Calculated properties

Formula & Space group & Case & Functional & Remark & Result \\
\hline
GeSi3 & P-4m2 & +4.5% shear strain between [100] and [001] & GFN1-xTB (tight binding) & - & E_strain 7.480 meV/atom; shear stress 2.348 GPa \\
B19 TiAu & Pmma & +1.5% biaxial strain in the (001) plane & EAM (force field) & - & E_strain 3.375 meV/atom; average of the two in-plane principal stresses (tension taken as positive) 1.967 GPa \\
Al₅N₂P₂Sb & R3m, rhombohedral & uniaxial strain ∥ [112̄0]: +2.25%, transverse dimensions constant & GGA-PBEsol & - & E_strain 3.910 meV/atom; uniaxial stress (+ tensile, − compressive) 3.067 GPa \\
Cs₂LiInCl₆ & P3̄m1, trigonal & +1.5% uniaxial strain parallel to [11̄00] & vdW-DF-cx & - & E_strain 0.566 meV/atom; uniaxial stress (+ tensile, − compressive) 0.424 GPa \\
InGa₃PSb₃ & P3m1, trigonal & +1% uniaxial strain parallel to [0001] & GAM & - & E_strain 0.735 meV/atom; uniaxial stress (+ tensile, − compressive) 0.894 GPa \\
rhombohedral BaBiO₃ & - & +0.8% uniaxial strain parallel to [0001] & GGA-PBEsol & - & E_strain 0.408 meV/atom; uniaxial stress (+ tensile, − compressive) 0.963 GPa \\
MgZnS₂ & P3m1, trigonal & under biaxial strain of +2.4% in the (0001) plane, other dimensions fixed & PET-OMat-S+D3(BJ) (machine-learned potential) & - & E_strain 10.71 meV/atom; average of the two in-plane principal stresses (tension taken as positive) 3.256 GPa \\
InBiO₄ & P2/c, monoclinic & (001) in-plane biaxial strain of +3% & GGA-PBEsol & - & E_strain 14.85 meV/atom; average of the two in-plane principal stresses (tension taken as positive) 5.758 GPa \\
Au3Cu & Pm-3m & +1.2% shear strain between [110] and [001] & GGA-PBEsol & - & E_strain 0.029 meV/atom; shear stress 0.284 GPa \\
K2NiF4-type Rb2MgF4 & I4/mmm & +3% uniaxial strain along [100] & GGA-PBEsol & - & E_strain 2.968 meV/atom; uniaxial stress (+ tensile, − compressive) 1.901 GPa \\
InGa₂AlP₄ & P4̄2m, tetragonal & (001) in-plane biaxial strain of -0.5% & GGA-PBEsol & - & E_strain 0.478 meV/atom; average of the two in-plane principal stresses (tension taken as positive) -0.615 GPa \\
Y₂BiO₂ & I4/mmm, tetragonal & +1.5% uniaxial strain parallel to [100] & r²SCAN+SOC & doubtful & E_strain 0.689 meV/atom \\
cubic CdO2 & Pa-3 & -3.6% biaxial strain in the (110) plane, other dimensions held & vdW-DF-C09 & - & E_strain 29.82 meV/atom; average of the two in-plane principal stresses (tension taken as positive) -11.52 GPa \\
wurtzite GaN & - & under biaxial strain of +3% in the (112̄0) plane, other dimensions fixed & GFN1-xTB (tight binding) & - & E_strain 15.94 meV/atom; average of the two in-plane principal stresses (tension taken as positive) 6.111 GPa \\
InGeSbSe4 & R3m & +6.75% shear strain between [11-20] and [0001] & optB86b-vdW & - & E_strain 6.817 meV/atom; shear stress 1.271 GPa \\
zinc-blende GaSb & - & shear strain of +6.75% between the [110] and [001] directions & r²SCAN & - & E_strain 17.74 meV/atom; shear stress 2.903 GPa \\
MgCd4Te5 & I-4m2 & -3% biaxial strain in the (001) plane & AM05 & - & E_strain 8.163 meV/atom; average of the two in-plane principal stresses (tension taken as positive) -1.270 GPa \\
HfSnPt₂Se₈ & P2/m, monoclinic & -1.2% uniaxial strain parallel to [100] & LDA & - & E_strain 0.839 meV/atom; uniaxial stress (+ tensile, − compressive) -1.002 GPa \\
SiGe3 & R3m & +1.5% biaxial strain in the (0001) plane & GFN1-xTB (tight binding) & - & E_strain 4.660 meV/atom; average of the two in-plane principal stresses (tension taken as positive) 2.048 GPa \\
CsKBe₂Br₆ & Cm, monoclinic & (100) in-plane biaxial strain of +0.75% & mBEEF & - & E_strain 0.255 meV/atom; average of the two in-plane principal stresses (tension taken as positive) 0.244 GPa \\
RbKAuAs & P21/m & -1.5% biaxial strain in the (010) plane & optB88-vdW & - & E_strain 2.093 meV/atom; average of the two in-plane principal stresses (tension taken as positive) -0.723 GPa \\
GaAl₃AsSb₃ & P3m1, trigonal & -1.2% uniaxial strain parallel to [0001] & PET-OMAD-S (machine-learned potential) & - & E_strain 1.229 meV/atom; uniaxial stress (+ tensile, − compressive) -1.169 GPa \\
MgHgSe₂ & I4̄2d, tetragonal & -2% uniaxial strain parallel to [001] & LDA & - & E_strain 0.706 meV/atom; uniaxial stress (+ tensile, − compressive) -0.395 GPa \\
Ta₄Au & Fmmm, orthorhombic & (010) in-plane biaxial strain of -2% & EAM (force field) & doubtful: it relaxed to a cell whose proportions differ from the given one's by over 8% & E_strain 12.38 meV/atom; average of the two in-plane principal stresses (tension taken as positive) -5.634 GPa \\
Cu2GeS3 & Imm2 & -2.25% uniaxial strain along [010] & HSE & - & E_strain 3.028 meV/atom; uniaxial stress (+ tensile, − compressive) -2.310 GPa \\
half-Heusler TiCoSb & F4̄3m, cubic & uniaxial strain ∥ [110]: -3%, transverse dimensions constant & optB88-vdW & - & E_strain 12.06 meV/atom; uniaxial stress (+ tensile, − compressive) -7.697 GPa \\
VCoGe & P63/mmc & -2.4% biaxial strain in the (0001) plane & AM05 & - & E_strain 20.51 meV/atom; average of the two in-plane principal stresses (tension taken as positive) -11.23 GPa \\
HfZrTi₂Ni₄Ge₄ & Pm, monoclinic & shear strain of +3.38% between the [010] and [001] directions & r²SCAN & - & E_strain 5.144 meV/atom; shear stress 3.099 GPa \\
MgZn2S2Te & Imm2 & -1.6% uniaxial strain along [100] & GGA-PBEsol & - & E_strain 1.417 meV/atom; uniaxial stress (+ tensile, − compressive) -1.196 GPa \\
ilmenite MgTiO₃ & - & uniaxial strain ∥ [11̄00]: -3.6%, transverse dimensions constant & AM05 & - & E_strain 14.01 meV/atom; uniaxial stress (+ tensile, − compressive) -12.38 GPa \\
Ba₂SrCaO₄ & P2/m, monoclinic & shear strain of +3.6% between the [100] and [010] directions & rigid-ion Morse (force field) & - & E_strain 2.704 meV/atom; shear stress 1.355 GPa \\
TaNi₅ & F4̄3m, cubic & +2.4% uniaxial strain parallel to [111] & EAM (force field) & - & E_strain 3.937 meV/atom; uniaxial stress (+ tensile, − compressive) 4.458 GPa \\